First-principles data

[r2SCAN meta-GGA] Rb2TiIr3O12 [R-3m]: mean atomic volume = 14 Å3/atom